Computed values

ordered Hf0.75Ti0.25O2 (I-42m, No. 121)
functional: HSEsol
calculated lowest direct band-gap energy E_dir: 5.170 eV